## clean (100) surface of copper, Cl atom (bonded to Mo) of intact adsorbed MoO2Cl2, coverage 0.99 × 10¹⁴ cm⁻²
r²SCAN ΔSCF on r²SCAN+rVV10 geometries results
remark: not checked against measurements; at best metastable, as a reacted form is lower
Cl 2p3/2 BE shift, initial-state part (adsorbate-free surface WF added, reference: Cl bonded to Mo in gas-phase MoO2Cl2): -1.15 eV

## bare Si(100) slab with p(2×2) dimer buckling, Cl atom (bonded to Ta; Cl-Ta 2.30 Å) of intact adsorbed TaCl5, coverage 0.85 × 10¹⁴ cm⁻²
r²SCAN ΔSCF on r²SCAN+rVV10 geometries results
remark: not checked against measurements; partly dissociated, with a bond stretched by over 18%; at best metastable, as a reacted form is lower
Cl 2p3/2 CLS, initial-state component, relative to Cl bonded to Ta in TaCl5(g), 5-atom mean: 0.20 eV